Relaxed structures from a DFT study of these cases:
- a layer of atomic F on the Al/Co-terminated CoAl(110) surface; 4.4 F atoms/nm²
- subsurface interstitial F under the Al/Co-terminated CoAl(110) surface
- inward diffusion of F at the Al/Co-terminated CoAl(110) surface
- outward diffusion of F at the Al/Co-terminated CoAl(110) surface
- the transition state for diffusion of F into the Al/Co-terminated CoAl(110) surface

They can include metastable forms, forms that only their symmetry keeps from distorting, and reference structures, such as a clean host or a free molecule. Many lattices were held, and may come from another functional. Learned potentials proposed many of the starting structures, and made any amorphous part.

A slab (36 Al, 36 Co and 3 F atoms), relaxed in rev-vdW-DF2 with the first 24 atoms held:
75
Lattice="8.509 0 0 -2.8363 8.0223 0 0 0 23.5" pbc="T T F"
Al 0 0 5.5
Co 6.145 0.669 5.5
Al 3.782 1.337 5.5
Co 1.418 2.006 5.5
Al -0.945 2.674 5.5
Co 5.2 3.343 5.5
Al 2.836 4.011 5.5
Co 0.473 4.68 5.5
Al -1.891 5.348 5.5
Co 4.255 6.017 5.5
Al 1.891 6.685 5.5
Co -0.473 7.354 5.5
Co 4.255 0 7.506
Al 1.891 0.669 7.506
Co -0.473 1.337 7.506
Al 5.673 2.006 7.506
Co 3.309 2.674 7.506
Al 0.945 3.343 7.506
Co -1.418 4.011 7.506
Al 4.727 4.68 7.506
Co 2.364 5.348 7.506
Al 0 6.017 7.506
Co -2.364 6.685 7.506
Al 3.782 7.354 7.506
Al 0.005 0.001 9.504
Co 6.144 0.667 9.508
Al 3.777 1.338 9.508
Co 1.419 2.007 9.512
Al -0.939 2.676 9.504
Co 5.205 3.332 9.503
Al 2.829 4.009 9.513
Co 0.476 4.681 9.512
Al -1.883 5.351 9.514
Co 4.249 6.029 9.502
Al 1.887 6.68 9.509
Co -0.471 7.352 9.513
Al 4.721 4.682 11.421
Al 1.892 0.668 11.534
Co -0.456 1.344 11.502
Al 5.683 1.975 11.514
Co 3.325 2.672 11.538
Al 0.962 3.352 11.536
Co -1.405 3.99 11.52
Co 2.366 5.359 11.545
Al -0.01 6.009 11.543
Co 6.135 6.709 11.527
Al 3.769 7.382 11.518
Co 1.397 8.01 11.505
F 4.909 4.735 13.379
Al 3.73 1.271 13.544
Co 1.436 2.005 13.527
Al -0.872 2.651 13.542
Al 0.026 0.061 13.554
Co 6.121 0.66 13.583
Co 5.32 2.925 13.64
Al 2.781 3.99 13.571
Co 0.486 4.676 13.591
Al -1.782 5.377 13.567
Co 4.074 6.397 13.644
Al 1.797 6.7 13.561
Co -0.491 7.36 13.583
Co 7.076 3.972 15.449
Co 6.112 6.682 15.449
Co 4.371 0.05 15.484
Co -0.39 1.387 15.515
Co 3.364 2.667 15.452
Co 2.532 5.42 15.457
Al 1.903 0.674 15.713
Al 0.997 3.362 15.719
Al 5.752 1.984 15.842
Al -0.045 5.995 15.786
Al 3.855 7.455 15.83
Al 4.786 4.663 15.953
F 1.032 4.95 16.978
F 0.149 7.489 16.98

A slab (36 Al, 36 Co and 3 F atoms), relaxed in rev-vdW-DF2 with the first 24 atoms held:
75
Lattice="8.509 0 0 -2.8363 8.0223 0 0 0 23.5" pbc="T T F"
Al 0 0 5.5
Co 6.145 0.669 5.5
Al 3.782 1.337 5.5
Co 1.418 2.006 5.5
Al -0.945 2.674 5.5
Co 5.2 3.343 5.5
Al 2.836 4.011 5.5
Co 0.473 4.68 5.5
Al -1.891 5.348 5.5
Co 4.255 6.017 5.5
Al 1.891 6.685 5.5
Co -0.473 7.354 5.5
Co 4.255 0 7.506
Al 1.891 0.669 7.506
Co -0.473 1.337 7.506
Al 5.673 2.006 7.506
Co 3.309 2.674 7.506
Al 0.945 3.343 7.506
Co -1.418 4.011 7.506
Al 4.727 4.68 7.506
Co 2.364 5.348 7.506
Al 0 6.017 7.506
Co -2.364 6.685 7.506
Al 3.782 7.354 7.506
Al 8.503 0 9.504
Co 6.161 0.677 9.498
Al 3.789 1.343 9.507
Co 1.421 2.006 9.51
Al -0.941 2.673 9.514
Co 5.202 3.343 9.516
Al 2.835 4.006 9.517
Co 0.471 4.683 9.513
Al 6.612 5.346 9.501
Co 4.238 6.008 9.497
Al 1.895 6.686 9.501
Co -0.472 7.35 9.52
Co 4.296 0.015 11.473
Al 1.901 0.648 11.509
Co -0.453 1.331 11.54
Al 5.684 2.012 11.534
Co 3.305 2.653 11.549
Al 0.947 3.346 11.516
Co -1.417 4.021 11.513
Al 4.712 4.674 11.532
Co 2.355 5.356 11.519
Al -0.006 6.042 11.547
Co 6.11 6.666 11.472
Al 3.787 7.354 11.522
Co 6.146 0.669 13.525
Co 5.196 3.349 13.539
Co 0.485 4.667 13.525
Al -1.858 5.383 13.495
Co 4.259 6.024 13.528
Al 1.838 6.712 13.506
F 2.04 0.249 13.559
Al 3.804 1.31 13.578
Co 1.352 2.186 13.564
Al 7.53 2.688 13.563
Al 2.858 4.032 13.567
Al 5.671 8.006 13.556
Co 2.329 5.46 15.439
Co 0.001 6.067 15.394
Co -0.373 1.35 15.469
Co 3.223 2.578 15.493
Co 7.034 4.12 15.467
Co 6.107 6.564 15.481
Co 1.484 7.957 15.515
Al 5.696 2.023 15.653
Al 0.891 3.484 15.709
Al 4.641 4.636 15.674
Al 3.836 7.387 15.658
Al 1.936 0.459 16.167
Al -1.218 6.018 17.474
F -0.946 7.786 17.952
F -1.226 5.184 18.915

A slab (36 Al, 36 Co and 3 F atoms), relaxed in rev-vdW-DF2 with the first 24 atoms held:
75
Lattice="8.509 0 0 -2.8363 8.0223 0 0 0 23.5" pbc="T T F"
Al 0 0 5.5
Co 6.145 0.669 5.5
Al 3.782 1.337 5.5
Co 1.418 2.006 5.5
Al -0.945 2.674 5.5
Co 5.2 3.343 5.5
Al 2.836 4.011 5.5
Co 0.473 4.68 5.5
Al -1.891 5.348 5.5
Co 4.255 6.017 5.5
Al 1.891 6.685 5.5
Co -0.473 7.354 5.5
Co 4.255 0 7.506
Al 1.891 0.669 7.506
Co -0.473 1.337 7.506
Al 5.673 2.006 7.506
Co 3.309 2.674 7.506
Al 0.945 3.343 7.506
Co -1.418 4.011 7.506
Al 4.727 4.68 7.506
Co 2.364 5.348 7.506
Al 0 6.017 7.506
Co -2.364 6.685 7.506
Al 3.782 7.354 7.506
Al 0.002 0.002 9.505
Co 6.146 0.668 9.511
Al 3.781 1.338 9.508
Co 1.419 2.005 9.52
Al -0.942 2.672 9.503
Co 5.201 3.341 9.507
Al 2.836 4.01 9.507
Co 0.474 4.679 9.513
Al -1.889 5.349 9.5
Co 4.254 6.018 9.507
Al 1.892 6.685 9.503
Co -0.472 7.355 9.515
Co 4.265 0.001 11.503
Al 1.9 0.665 11.545
Co -0.467 1.338 11.512
Al 5.679 2.004 11.523
Co 3.312 2.673 11.51
Al 0.95 3.35 11.544
Co -1.416 4.008 11.489
Al 4.727 4.681 11.517
Co 2.367 5.352 11.5
Al 0.01 6.019 11.53
Co -2.364 6.686 11.496
Al 3.788 7.355 11.528
Al 0.018 0 13.522
Co 6.163 0.677 13.523
Al 3.794 1.326 13.526
Co 1.433 2.008 13.531
Al -0.933 2.685 13.517
Co 5.194 3.34 13.491
Al 2.834 4.021 13.528
Co 0.483 4.693 13.533
Al -1.874 5.348 13.476
Co 4.251 6.012 13.503
Al 1.888 6.69 13.528
Co -0.455 7.348 13.534
Co 4.428 0.044 15.438
Co -0.387 1.384 15.45
Co 3.296 2.655 15.419
Co -1.421 4.082 15.4
Co 2.491 5.433 15.429
Co -2.298 6.609 15.395
Al 5.741 2.057 15.623
Al 4.744 4.665 15.622
Al 3.925 7.389 15.629
Al 1.934 0.573 15.66
Al 0.935 3.443 15.659
F 1.149 5.024 16.973
Al -0.547 5.843 16.986
F 0.282 7.538 16.979
F -0.973 5.684 18.599

A slab (36 Al, 36 Co and 3 F atoms), relaxed in rev-vdW-DF2 with the first 24 atoms held:
75
Lattice="8.509 0 0 -2.8363 8.0223 0 0 0 23.5" pbc="T T F"
Al 0 0 5.5
Co 6.145 0.669 5.5
Al 3.782 1.337 5.5
Co 1.418 2.006 5.5
Al -0.945 2.674 5.5
Co 5.2 3.343 5.5
Al 2.836 4.011 5.5
Co 0.473 4.68 5.5
Al -1.891 5.348 5.5
Co 4.255 6.017 5.5
Al 1.891 6.685 5.5
Co -0.473 7.354 5.5
Co 4.255 0 7.506
Al 1.891 0.669 7.506
Co -0.473 1.337 7.506
Al 5.673 2.006 7.506
Co 3.309 2.674 7.506
Al 0.945 3.343 7.506
Co -1.418 4.011 7.506
Al 4.727 4.68 7.506
Co 2.364 5.348 7.506
Al 0 6.017 7.506
Co -2.364 6.685 7.506
Al 3.782 7.354 7.506
Al 0 -0.001 9.505
Co 6.145 0.669 9.509
Al 3.779 1.34 9.506
Co 1.417 2.004 9.519
Al -0.944 2.675 9.504
Co 5.2 3.343 9.509
Al 2.836 4.008 9.507
Co 0.475 4.681 9.514
Al -1.891 5.349 9.501
Co 4.254 6.015 9.509
Al 1.892 6.686 9.503
Co -0.473 7.355 9.515
Co 4.259 0.005 11.497
Al 1.896 0.661 11.54
Co -0.473 1.337 11.505
Al 5.669 2.009 11.519
Co 3.306 2.672 11.517
Al 0.946 3.353 11.536
Co 7.087 4.016 11.494
Al 4.727 4.675 11.527
Co 2.373 5.349 11.502
Al 0 6.02 11.528
Co 6.141 6.679 11.504
Al 3.785 7.353 11.523
Al 0.014 0.003 13.512
Co 6.145 0.676 13.5
Al 3.785 1.326 13.542
Co 1.421 2.01 13.512
Al -0.947 2.688 13.494
Co 5.192 3.335 13.509
Al 2.829 4.018 13.545
Co 0.471 4.695 13.513
Al -1.873 5.343 13.531
Co 4.264 6.009 13.518
Al 1.881 6.68 13.489
Co -0.47 7.351 13.535
Co -0.468 1.386 15.398
Co -1.409 4.012 15.438
Co 2.389 5.449 15.447
Co 6.09 6.639 15.421
Co 1.514 7.961 15.431
Co 3.279 2.657 15.465
Al 1.915 0.644 15.619
Al 5.665 2.009 15.64
Al 0.923 3.387 15.607
Al 4.706 4.656 15.639
Al 3.864 7.402 15.584
F 1.1 6.294 16.853
Al -0.554 5.577 17.036
F -1.206 7.36 17.051
F -0.698 5.18 18.656

A slab (36 Al, 36 Co and 3 F atoms), relaxed in rev-vdW-DF2 with the first 24 atoms held:
75
Lattice="8.509 0 0 -2.8363 8.0223 0 0 0 23.5" pbc="T T F"
Al 0 0 5.5
Co 6.145 0.669 5.5
Al 3.782 1.337 5.5
Co 1.418 2.006 5.5
Al -0.945 2.674 5.5
Co 5.2 3.343 5.5
Al 2.836 4.011 5.5
Co 0.473 4.68 5.5
Al -1.891 5.348 5.5
Co 4.255 6.017 5.5
Al 1.891 6.685 5.5
Co -0.473 7.354 5.5
Co 4.255 0 7.506
Al 1.891 0.669 7.506
Co -0.473 1.337 7.506
Al 5.673 2.006 7.506
Co 3.309 2.674 7.506
Al 0.945 3.343 7.506
Co -1.418 4.011 7.506
Al 4.727 4.68 7.506
Co 2.364 5.348 7.506
Al 0 6.017 7.506
Co -2.364 6.685 7.506
Al 3.782 7.354 7.506
Al 0.004 0.001 9.516
Co 6.148 0.667 9.508
Al 3.781 1.332 9.5
Co 1.416 2.004 9.517
Al -0.937 2.672 9.505
Co 5.202 3.344 9.494
Al 2.832 4.015 9.501
Co 0.474 4.684 9.517
Al -1.886 5.354 9.506
Co 4.256 6.019 9.507
Al 1.891 6.685 9.512
Co -0.472 7.351 9.521
Al 1.907 0.665 11.53
Co 8.031 1.335 11.541
Al 5.667 2.03 11.48
Co 3.296 2.671 11.485
Al 0.949 3.354 11.538
Co -1.397 4.019 11.498
Al 4.738 4.657 11.483
Co 2.37 5.354 11.518
Co 6.143 6.681 11.541
Al 3.788 7.354 11.521
Co 1.427 8.019 11.521
Al 0.015 6.021 11.553
Al 0.181 0.065 13.534
Co 6.007 0.925 13.509
Al 3.733 1.359 13.514
Co 1.432 2.038 13.536
Al -0.911 2.706 13.538
Co 5.198 3.336 13.471
Al 2.83 3.973 13.521
Al -1.84 5.333 13.527
Co 4.318 5.742 13.509
Co 0.508 4.692 13.593
Al 1.887 6.677 13.555
Co -0.424 7.342 13.6
F 4.237 7.524 14.264
Co 4.431 0.117 15.442
Co 3.363 2.675 15.441
Co -1.34 4.029 15.443
Co 2.59 5.387 15.442
Co -2.239 6.621 15.502
Co -0.339 1.489 15.567
Al 1.949 0.682 15.721
Al 5.765 2.086 15.747
Al 1.052 3.403 15.736
Al 4.84 4.637 15.726
Al 0.071 6.031 15.806
Al 3.892 7.419 16.192
F 1.155 4.992 16.998
F 0.246 7.526 16.99

A slab (36 Al, 36 Co and 3 F atoms), relaxed in rev-vdW-DF2 with the first 24 atoms held:
75
Lattice="8.509 0 0 -2.8363 8.0223 0 0 0 23.5" pbc="T T F"
Al 0 0 5.5
Co 6.145 0.669 5.5
Al 3.782 1.337 5.5
Co 1.418 2.006 5.5
Al -0.945 2.674 5.5
Co 5.2 3.343 5.5
Al 2.836 4.011 5.5
Co 0.473 4.68 5.5
Al -1.891 5.348 5.5
Co 4.255 6.017 5.5
Al 1.891 6.685 5.5
Co -0.473 7.354 5.5
Co 4.255 0 7.506
Al 1.891 0.669 7.506
Co -0.473 1.337 7.506
Al 5.673 2.006 7.506
Co 3.309 2.674 7.506
Al 0.945 3.343 7.506
Co -1.418 4.011 7.506
Al 4.727 4.68 7.506
Co 2.364 5.348 7.506
Al 0 6.017 7.506
Co -2.364 6.685 7.506
Al 3.782 7.354 7.506
Al 0.002 0.002 9.504
Co 6.147 0.668 9.513
Al 3.782 1.337 9.504
Co 1.419 2.005 9.518
Al -0.942 2.673 9.502
Co 5.201 3.341 9.512
Al 2.836 4.012 9.503
Co 0.475 4.681 9.515
Al -1.889 5.349 9.502
Co 4.255 6.019 9.509
Al 1.892 6.685 9.502
Co -0.472 7.353 9.515
Al 1.9 0.666 11.535
Co -0.465 1.339 11.512
Al 5.685 1.999 11.526
Co 3.312 2.675 11.505
Al 0.951 3.351 11.537
Co -1.411 4.008 11.497
Al 4.728 4.689 11.517
Co 2.366 5.354 11.504
Al 0.009 6.017 11.538
Co -2.359 6.689 11.501
Al 3.79 7.359 11.532
Co 1.426 8.02 11.505
Al 0.01 0.007 13.515
Al 3.792 1.343 13.499
Co 1.423 2.01 13.526
Al -0.927 2.672 13.524
Co 5.208 3.347 13.479
Al 2.848 4.018 13.509
Al -1.879 5.338 13.478
Co 4.254 6.023 13.52
Al 1.899 6.687 13.52
Co -0.455 7.35 13.547
Co 6.164 0.669 13.552
Co 0.491 4.692 13.566
Co -2.31 6.65 15.349
Co 4.401 0.069 15.386
Co 3.334 2.686 15.402
Co -1.413 4.027 15.395
Co 2.514 5.399 15.417
Co -0.32 1.357 15.478
Al 1.973 0.664 15.64
Al 5.71 2.068 15.589
Al 4.783 4.681 15.624
Al 0.986 3.372 15.666
Al 0.007 6.016 15.749
Al 3.845 7.371 15.742
F 1.105 5.002 16.945
F 0.201 7.541 16.927
F 7.277 0.368 17.105

A slab (36 Al, 36 Co and 3 F atoms), relaxed in rev-vdW-DF2 with the first 24 atoms held:
75
Lattice="8.509 0 0 -2.8363 8.0223 0 0 0 23.5" pbc="T T F"
Al 0 0 5.5
Co 6.145 0.669 5.5
Al 3.782 1.337 5.5
Co 1.418 2.006 5.5
Al -0.945 2.674 5.5
Co 5.2 3.343 5.5
Al 2.836 4.011 5.5
Co 0.473 4.68 5.5
Al -1.891 5.348 5.5
Co 4.255 6.017 5.5
Al 1.891 6.685 5.5
Co -0.473 7.354 5.5
Co 4.255 0 7.506
Al 1.891 0.669 7.506
Co -0.473 1.337 7.506
Al 5.673 2.006 7.506
Co 3.309 2.674 7.506
Al 0.945 3.343 7.506
Co -1.418 4.011 7.506
Al 4.727 4.68 7.506
Co 2.364 5.348 7.506
Al 0 6.017 7.506
Co -2.364 6.685 7.506
Al 3.782 7.354 7.506
Co 6.146 0.665 9.508
Al 3.787 1.335 9.51
Co 1.42 2.007 9.515
Al -0.945 2.674 9.502
Co 5.199 3.342 9.501
Al 2.84 4.015 9.511
Co 0.48 4.672 9.509
Al 6.615 5.348 9.509
Co 4.253 6.018 9.506
Al 1.898 6.687 9.514
Co -0.475 7.364 9.508
Al -2.836 8.021 9.505
Al 0.009 6.022 11.445
Al 1.895 0.695 11.527
Co 8.03 1.332 11.501
Al 5.683 2.001 11.518
Co 3.338 2.682 11.501
Al 0.963 3.333 11.536
Co -1.404 3.999 11.508
Al 4.747 4.689 11.517
Co 2.366 5.344 11.547
Co -2.363 6.703 11.523
Al 3.777 7.352 11.529
Co 1.413 8.021 11.546
Al 8.473 0.028 13.544
Co 6.15 0.675 13.537
Al 7.559 2.629 13.53
Co 5.251 3.339 13.505
Al 2.967 3.994 13.546
F -0.153 5.929 13.451
Co 4.264 6.029 13.529
Al 3.855 1.406 13.565
Co 1.46 2.018 13.557
Al 6.535 5.326 13.561
Al 1.959 6.708 13.588
Co -0.547 7.756 13.672
Co 0.705 4.278 13.754
Co 4.359 0.027 15.495
Co -0.44 1.367 15.501
Co 3.381 2.703 15.494
Co -1.347 4.002 15.455
Co 2.515 5.366 15.461
Co -2.287 6.733 15.466
Al 5.734 2.037 15.684
Al 4.835 4.696 15.675
Al 3.875 7.381 15.678
Al 1.902 0.76 15.801
Al 1.01 3.3 15.924
Al -0.011 5.985 16.184
F 1.198 4.829 17.158
F 0.466 7.392 17.227

A slab (36 Al, 36 Co and 3 F atoms), relaxed in rev-vdW-DF2 with the first 24 atoms held:
75
Lattice="8.509 0 0 -2.8363 8.0223 0 0 0 23.5" pbc="T T F"
Al 0 0 5.5
Co 6.145 0.669 5.5
Al 3.782 1.337 5.5
Co 1.418 2.006 5.5
Al -0.945 2.674 5.5
Co 5.2 3.343 5.5
Al 2.836 4.011 5.5
Co 0.473 4.68 5.5
Al -1.891 5.348 5.5
Co 4.255 6.017 5.5
Al 1.891 6.685 5.5
Co -0.473 7.354 5.5
Co 4.255 0 7.506
Al 1.891 0.669 7.506
Co -0.473 1.337 7.506
Al 5.673 2.006 7.506
Co 3.309 2.674 7.506
Al 0.945 3.343 7.506
Co -1.418 4.011 7.506
Al 4.727 4.68 7.506
Co 2.364 5.348 7.506
Al 0 6.017 7.506
Co -2.364 6.685 7.506
Al 3.782 7.354 7.506
Al 0 0 9.505
Co 6.144 0.671 9.509
Al 3.779 1.341 9.507
Co 1.417 2.006 9.521
Al -0.945 2.674 9.504
Co 5.2 3.343 9.511
Al 2.837 4.007 9.507
Co 0.474 4.678 9.513
Al -1.891 5.349 9.5
Co 4.254 6.015 9.508
Al 1.891 6.686 9.501
Co -0.474 7.355 9.513
Co 4.259 0.006 11.494
Al 1.897 0.662 11.538
Co 8.034 1.339 11.506
Al 5.668 2.009 11.528
Co 3.309 2.675 11.526
Al 0.944 3.352 11.54
Co 7.086 4.012 11.496
Al 4.726 4.677 11.528
Co 2.368 5.345 11.495
Al 0 6.015 11.524
Co 6.142 6.678 11.501
Al 3.783 7.354 11.516
Al 0.013 0 13.502
Co 6.142 0.667 13.507
Al 3.779 1.324 13.548
Co 1.423 2.011 13.515
Al -0.944 2.684 13.505
Co 5.197 3.345 13.528
Al 2.831 4.028 13.549
Co 0.47 4.684 13.532
Al -1.875 5.344 13.528
Co 4.254 6.02 13.503
Al 1.877 6.683 13.475
Co -0.465 7.339 13.511
Co -0.449 1.365 15.398
Co 6.983 3.957 15.43
Co 2.39 5.491 15.431
Co -2.299 6.663 15.423
Co 1.511 7.941 15.44
Co 3.275 2.665 15.47
Al 1.896 0.622 15.609
Al 5.637 1.961 15.626
Al 0.963 3.407 15.617
Al 4.686 4.705 15.644
Al 3.922 7.389 15.608
F 1.051 6.46 16.85
Al -0.693 5.991 17.041
F -0.097 4.192 17.05
F -1.042 6.216 18.663
